Calculated properties

HSE06 on r²SCAN geometries predicts that a Ga atom (bonded to 4 O; 2.48 Å from the defect) at interstitial H (charge -1; as a hydroxyl; nearest metals Ga at 2.4 Å, Ga at 2.5 Å, Ga at 2.5 Å, Ga at 2.6 Å and Zn at 2.6 Å) in a-Ga-Zn-O (cation ratio Ga:Zn = 5:1) (remark: such values missed their lab check; a learned potential made the glass; metals trap two of the electrons; includes a lasting rearrangement of the glass; the sign means little, as η is near 1) has a C_Q(⁷¹Ga) of 13.4 MHz.
HSE06 on r²SCAN geometries gives a Ga atom (bonded to 5 O at 1.88 to 2.00 Å) (the higher in coupling of 2 such) in a-In-Ga-O (cation ratio In:Ga = 1:5) (undefected host, quenched structure no. 5) (remark: such values missed their lab check; a learned potential made the glass) a C_Q(⁷¹Ga) of 25.1 MHz.
r2SCAN meta-GGA gives a Ga atom (with a share of the trapped electrons; neighbours O at 1.84, 1.91 and 1.91 Å; nearest metal In at 2.64 Å; 1.71 Å from the defect) at an O vacancy with one H 2.2 Å away (charge -1; as H on metal; the missing O was bonded to 1 In, 1 Ga and 1 Zn; the metals nearest to the vacant site are In at 1.6 Å, Ga at 1.7 Å, Zn at 2.5 Å, Zn at 2.7 Å and Ga at 3.7 Å) in InGaZnO4 in the amorphous phase (remark: such values missed their lab check; a learned potential made the glass; metals trap two of the electrons, and in HSE06 such forms are almost never as stable as charge +1) a C_Q(⁷¹Ga) of -12.9 MHz and a quadrupolar asymmetry parameter ηQ of 0.68.
HSE06 on r²SCAN geometries predicts that a Ga atom (with a share of the trapped electrons; neighbours O at 1.95, 1.97, 1.99 and 2.04 Å; nearest metal Ga at 2.44 Å; 2.59 Å from the defect) at interstitial H (charge -1; as a hydroxyl; nearest metals Ga at 2.4 Å, Ga at 2.6 Å, Ga at 3.0 Å, Ga at 3.4 Å and Ga at 3.4 Å) in amorphous Ga2O3 (remark: such values missed their lab check; a learned potential made the glass; metals trap two of the electrons; includes a lasting rearrangement of the glass) has a C_Q(⁷¹Ga) of -28.9 MHz and a quadrupolar asymmetry parameter ηQ of 0.61.
r2SCAN meta-GGA gives a Ga atom (bonded to 4 O; 3.87 Å from the defect) at an O vacancy with one H 3.8 Å away (charge -1; as H on metal; the missing O was bonded to 3 Ga; the metals nearest to the vacant site are Ga at 1.4 Å, In at 2.1 Å, Zn at 2.4 Å, Ga at 3.3 Å and Ga at 3.4 Å) in amorphous In-Ga-Zn-O (In:Ga:Zn = 1:3:2) (remark: such values missed their lab check; a learned potential made the glass; metals trap two of the electrons, and in HSE06 such forms are almost never as stable as charge +1) a C_Q(⁷¹Ga) of 10.9 MHz and a quadrupolar asymmetry parameter ηQ of 0.71.
HSE06 on r²SCAN geometries predicts that a Ga atom (bonded to 4 O at 1.82 to 1.99 Å) in a-Ga-Zn-O (cation ratio Ga:Zn = 2:1) (undefected host, quenched structure no. 4) (remark: such values missed their lab check; a learned potential made the glass) has a C_Q(⁷¹Ga) of 26.5 MHz.
r2SCAN meta-GGA gives a Ga atom (bonded to 5 O; to 4 O without the defect; 3.77 Å from the defect) at an O vacancy (charge 0; the missing O was bonded to 2 Ga and 1 Zn; nearest metals Ga at 1.5 Å, Ga at 1.6 Å, Zn at 2.3 Å, Zn at 3.3 Å and Ga at 3.6 Å) in a-Ga-Zn-O (cation ratio Ga:Zn = 1:1) (remark: such values missed their lab check; a learned potential made the glass) a C_Q(⁷¹Ga) of -18.3 MHz and a quadrupolar asymmetry parameter ηQ of 0.73.
HSE06 on r²SCAN geometries gives a Ga atom (bonded to 4 O at 1.82 to 1.94 Å) in amorphous Ga-Zn oxide (Ga:Zn = 1:2) (defect-free, quenched sample 4) (remark: such values missed their lab check; a learned potential made the glass) a C_Q(⁷¹Ga) of 25.5 MHz.
HSE06 on r²SCAN geometries gives a Ga atom (bonded to 4 O; 2.90 Å from the defect) at an O vacancy holding one H (charge -1; as H on metal; the missing O was bonded to 1 In, 1 Ga and 2 Zn; nearest metals Zn at 1.9 Å, Zn at 2.0 Å, Ga at 2.0 Å, In at 2.2 Å and Zn at 2.8 Å) in amorphous In-Ga-Zn-O (In:Ga:Zn = 1:3:6) (remark: such values missed their lab check; a learned potential made the glass; it may ionize in a larger cell; metals trap two of the electrons, and in HSE06 such forms are almost never as stable as charge +1) a C_Q(⁷¹Ga) of 13.4 MHz.
HSE06 on r²SCAN geometries gives a Ga atom (bonded to 4 O; to 5 O without the defect; 3.67 Å from the defect) at an O vacancy holding one H (charge +1; as H on metal; the missing O was bonded to 3 In and 1 Ga; nearest metals In at 2.5 Å, In at 2.5 Å, In at 2.7 Å, Ga at 2.7 Å and In at 3.0 Å) in a-In-Ga-O (cation ratio In:Ga = 1:1) (remark: such values missed their lab check; a learned potential made the glass; includes a lasting rearrangement of the glass; the sign means little, as η is near 1) a C_Q(⁷¹Ga) of -16.8 MHz.
r2SCAN meta-GGA gives a Ga atom (bonded to 4 O at 1.83 to 1.88 Å) (the 3rd highest in coupling of 5 such) in amorphous In-Ga-Zn oxide (In:Ga:Zn = 2:3:1) (defect-free, quenched sample 3) (remark: such values missed their lab check; a learned potential made the glass) a C_Q(⁷¹Ga) of 14.1 MHz and a quadrupolar asymmetry parameter ηQ of 0.35.
HSE06 on r²SCAN geometries gives a Ga atom (bonded to 5 O at 1.87 to 1.98 Å) in amorphous In-Ga-Zn oxide (In:Ga:Zn = 1:4:1) (defect-free, quenched sample 4) (remark: such values missed their lab check; a learned potential made the glass) a C_Q(⁷¹Ga) of 9.8 MHz.
HSE06 on r²SCAN geometries gives a Ga atom (bonded to 4 O; 2.96 Å from the defect) at an O vacancy with one H 2.8 Å away (charge -1; as H on metal; the missing O was bonded to 4 In; the metals nearest to the vacant site are In at 1.7 Å, In at 2.0 Å, In at 2.2 Å, In at 2.4 Å and Ga at 3.4 Å) in amorphous In-Ga-Zn-O (In:Ga:Zn = 3:2:1) (remark: such values missed their lab check; a learned potential made the glass; it may ionize in a larger cell; metals trap two of the electrons, and in HSE06 such forms are almost never as stable as charge +1) a C_Q(⁷¹Ga) of 17.5 MHz.
r2SCAN meta-GGA predicts that a Ga atom (bonded to 4 O at 1.80 to 1.89 Å) (the lower in coupling of 2 such) in a-In-Ga-O (cation ratio In:Ga = 2:1) (undefected host, quenched structure no. 6) (remark: such values missed their lab check; a learned potential made the glass) has a C_Q(⁷¹Ga) of 16.8 MHz and a quadrupolar asymmetry parameter ηQ of 0.60.
HSE06 on r²SCAN geometries predicts that a Ga atom (bonded to 5 O; 3.33 Å from the defect) at an O vacancy (charge +2; the missing O was bonded to 2 In and 1 Ga; nearest metals In at 2.1 Å, Ga at 2.2 Å, In at 2.5 Å, In at 2.9 Å and In at 3.1 Å) in a-In-Ga-O (cation ratio In:Ga = 1:2) (remark: such values missed their lab check; a learned potential made the glass; includes a lasting rearrangement of the glass) has a C_Q(⁷¹Ga) of 23.0 MHz.
LAK on r²SCAN geometries predicts that a Ga atom (bonded to 4 O; 3.73 Å from the defect) at an O vacancy holding one H (charge -1; as H on metal; the missing O was bonded to 1 In, 1 Ga and 1 Zn; nearest metals Ga at 1.5 Å, In at 1.8 Å, Zn at 2.1 Å, In at 3.6 Å and In at 3.6 Å) in amorphous In-Ga-Zn-O (In:Ga:Zn = 2:1:1) (remark: such values missed their lab check; a learned potential made the glass; it may ionize in a larger cell; metals trap two of the electrons, and in HSE06 such forms are almost never as stable as charge +1) has a C_Q(⁷¹Ga) of -16.2 MHz.
r2SCAN meta-GGA predicts that a Ga atom (bonded to 4 O; 3.84 Å from the defect) at an O vacancy (charge 0; the missing O was bonded to 1 In and 2 Ga; nearest metals Ga at 1.5 Å, Ga at 1.8 Å, In at 2.9 Å, In at 2.9 Å and Zn at 3.2 Å) in amorphous In-Ga-Zn-O (In:Ga:Zn = 1:2:1) (remark: such values missed their lab check; a learned potential made the glass) has a C_Q(⁷¹Ga) of 30.4 MHz and a quadrupolar asymmetry parameter ηQ of 0.60.
LAK on r²SCAN geometries gives a Ga atom (neighbours O at 1.87, 1.91 and 1.93 Å; H at 1.55 Å; nearest metal In at 3.04 Å; 1.55 Å from the defect) at an O vacancy holding one H (charge -1; as H on metal; the missing O was bonded to 2 In and 1 Ga; nearest metals In at 1.6 Å, In at 2.1 Å, Ga at 2.4 Å, Zn at 3.6 Å and In at 3.9 Å) in amorphous In-Ga-Zn-O (In:Ga:Zn = 10:1:1) (remark: such values missed their lab check; a learned potential made the glass; it may ionize in a larger cell; metals trap two of the electrons, and in HSE06 such forms are almost never as stable as charge +1) a C_Q(⁷¹Ga) of 41.2 MHz and a quadrupolar asymmetry parameter ηQ of 0.55.
HSE06 on r²SCAN geometries predicts that a Ga atom (bonded to 4 O; 2.55 Å from the defect) at interstitial H (charge -1; as H on metal; nearest metals Zn at 1.6 Å, In at 1.9 Å, Ga at 2.5 Å, Ga at 3.0 Å and Ga at 3.4 Å) in amorphous In-Ga-Zn-O (In:Ga:Zn = 1:1:2) (remark: such values missed their lab check; a learned potential made the glass; usually not the lowest form at this charge; includes a lasting rearrangement of the glass) has a C_Q(⁷¹Ga) of -13.7 MHz.
HSE06 on r²SCAN geometries predicts that a Ga atom (bonded to 4 O; 2.93 Å from the defect) at an O vacancy holding one H (charge +1; as H on metal; the missing O was bonded to 1 Ga and 3 Zn; nearest metals Zn at 1.8 Å, Zn at 2.0 Å, Zn at 2.3 Å, Ga at 2.9 Å and Zn at 3.4 Å) in amorphous In-Ga-Zn-O (In:Ga:Zn = 2:1:3) (remark: such values missed their lab check; a learned potential made the glass; the sign means little, as η is near 1) has a C_Q(⁷¹Ga) of -16.5 MHz.